At the r²SCAN+U+rVV10 level, LiNbO3-type FeGaO3 (R3c) shows a degree of elongation of the equilibrium particle shape of 1. At the r2SCAN level, a (101)-oriented Hf₅ZrN₅ surface (C2/m, No. 12) shows a γ_surf of 1.7 J/m^2. At the r2SCAN level, ordered Na₃Ga₁.₅Al₁.₅Te₂O₁₂ (I-43d, No. 220) shows a V/N of 12 Å3/atom. According to the study of a defect (r²SCAN, against HSE06's band edges), H in an interstitial position (Hᵢ) in aluminum orthovanadate (P3₁21, No. 152) has a ΔE_f of the defect at midgap under optimal growth conditions for its formation of 0.57 eV. At the r2SCAN level, Yb₅(PO₄)₃(OH) (P6₃, No. 173) shows a ΔE_f of -2.9 eV/atom. At the DD-RSH-CAM with spin-orbit coupling level, LiSrAs (P-6m2, No. 187) shows a computed DD-RSH-CAM minimum direct gap minus fundamental gap of 0.31 eV. According to BEEF-vdW, Li₂Ca₆NiCu₃As₆ (P-62m, No. 189) has a ΔE_f of -0.9 eV/atom. At the r2SCAN level, Fe₃PdAl₄ (P4/mmm, No. 123) shows a ΔE_f of -0.4 eV/atom. According to r2SCAN, YPt₃Be₂ (P6/mmm, No. 191) has an elastic shear modulus of 103 GPa and a tensile modulus of 259 GPa. According to r2SCAN, ThZr₂N₄ (Pnma, No. 62) has a magnetic moment of 0.0 μB per atom. At the r2SCAN level, the (001) surface of CsAlSnO4 (P21) (remark: may be polar) shows a γ_surf of 1.1 J/m^2. At the r2SCAN level, Tl₉GaTi₃O₁₂ (P2₁, No. 4) shows an elastic shear modulus of 10 GPa and a tensile modulus of 25 GPa. According to r2SCAN, the (113) surface of Sc2WAl3 (Cmcm) has a γ_surf of 1.8 J/m^2. According to HSE06, LiBa3SiTe4I3 (P63) has a computed band gap E_g of 2.6 eV. According to r2SCAN, the (11-2) surface of RbCaAgSnO4 (P21/m) has a γ_surf of 0.5 J/m^2. At the HSE06 level, Li₄BaAl₆O₁₂ (I-43m, No. 217) shows a computed minimum direct band gap of 4.72 eV. According to r²SCAN+rVV10, KGd3O2NI3 (C2/m) has a V/N of 26 Å3/atom. At the HSE06 level, K₂Au₂TiTe₄ (C222, No. 21) shows a computed band gap E_g of 1.3 eV. According to r2SCAN, KCa₄P₂I₃ (R-3m, No. 166) has a magnetic moment of 0.0 μB per atom. At the LDA level, Os2Nb4N3 (R3m) shows a magnetic moment of 0.0 μB per atom. At the r²SCAN+rVV10 level, CuInSiS₄ (I-4, No. 82) shows an elastic shear modulus of 24 GPa and a tensile modulus of 61 GPa. According to r2SCAN, ScW₂Mo (P3m1, No. 156) has an elastic shear modulus of 74 GPa and a tensile modulus of 198 GPa. According to r2SCAN, a (001)-oriented Mo₃Sn surface (P4/nmm, No. 129) has a WF of 4.7 eV. At the r2SCAN level, Mg₇Zn₅O₁₂ (P4/mmm, No. 123) shows an energy above the lowest-energy combination of other phases of 39 meV/atom.